Simulation summary

Formula	Symmetry	System	Functional	Result	lab value
rutile lead dioxide	-	-	HSE06+D3	calculated band gap Eg 0.3 eV	optical gap 1.7 eV (β)
orthorhombic AcGaGe (actinium gallium germanide)	Imma	(101) slab	r²SCAN	workfunction 2.2 eV	-
orthorhombic ordered Hf0.5Ti0.5O2	Cmm2	-	HSE	calculated band gap Eg 4.3 eV	Hf0.5Ti0.5O2 (orthorhombic, Pbcn): optical gap 3.42 eV (film, annealed, indirect allowed transition, XPS Hf:Ti 0.38:0.62, optical absorption)
Ge:Al ([Al] = 10^19.95 cm⁻³) grown at 700 °C	-	-	HSE (25% exact exchange in Si, 33% in Ge)	thermal ionisation energy of the acceptor 0.00736 eV	-
monoclinic Li3Mg2TaO6 (lithium magnesium tantalum oxide)	C2/m	-	r²SCAN	crystallographic density Dx 5.10 g/cm^3; energy relative to the most stable decomposition products 16 meV/atom; atomisation energy per atom 5.54 eV/atom	-
monoclinic Na3LuCl6 (sodium lutetium chloride)	P21/c	-	HSE	calculated band gap Eg 6.8 eV	-
Bi2MoO6	I-42m	-	r2SCAN+U	crystallographic density Dx 7.19 g/cm^3	Bi2MoO6 (γ'', orthorhombic, metastable): density 7.85 g/cm³ (X-ray density)
barite-type strontium fluoroberyllate	-	-	r2SCAN+U, at the ground state's structure	estimated E_CBM − E_5d for Eu²⁺ 0.76 eV	-